r2SCAN gives an O atom (bonded to 2 In and 1 Ga; 3.28 Å from the defect) at an O vacancy (charge 0; the missing O was bonded to 1 In, 1 Ga and 1 Zn; nearest metals Ga at 1.5 Å, Zn at 1.7 Å, In at 2.1 Å, Ga at 2.8 Å and Ga at 3.3 Å) in InGaZnO4 in a low-density amorphous state at 5.53 g/cm³ (remark: such values missed their lab check; a learned potential made the glass) a ¹⁷O quadrupolar coupling constant C_Q of 4.61 MHz and a quadrupolar asymmetry parameter η_Q of 0.38.